{"formula": "Ti3TaGa2N2", "sg": "#156", "xc": "r²SCAN", "K_0 [GPa]": 186}
{"formula": "CrS", "sg": "#194", "xc": "r²SCAN", "K_0 [GPa]": 89}
{"formula": "2H beta-CuSCN", "xc": "r²SCAN", "K_0 [GPa]": 53}
{"formula": "MgTeO4", "sg": "P2/c", "xc": "r²SCAN", "K_0 [GPa]": 141}
{"formula": "ScCl3", "sg": "#12", "xc": "r2SCAN+rVV10", "K_0 [GPa]": 17}
{"formula": "CaNi2O4", "sg": "#63", "xc": "r²SCAN", "K_0 [GPa]": 183}
{"formula": "Y3ZnIn2", "sg": "#123", "xc": "GGA-PBEsol", "K_0 [GPa]": 66}
{"formula": "CoRu7", "sg": "#187", "case": "no spin", "xc": "r²SCAN", "K_0 [GPa]": 332}